amorphous ternary oxide containing indium and gallium in a mole ratio of 1 to 5, Ga atom (neighbours O at 1.83, 1.86, 2.02 and 2.10 Å; nearest metal Ga at 2.97 Å; 3.67 Å from the defect) at an O vacancy (charge +1; the missing O was bonded to 3 Ga; nearest metals Ga at 1.8 Å, Ga at 1.8 Å, Ga at 2.0 Å, Ga at 3.3 Å and Ga at 3.5 Å) | LAK on r2SCAN geometries (remark: not checked against measurements; a learned potential made the glass; the isotropic part lacks core polarization; this form is never the stable one in HSE06) | ⁶⁹Ga Fermi-contact hyperfine constant: 178 MHz | ⁶⁹Ga principal HFCC (smallest in magnitude): 173 MHz | intermediate-magnitude principal value of the ⁶⁹Ga hyperfine tensor: 173 MHz | principal value of A(⁶⁹Ga) with the largest magnitude: 189 MHz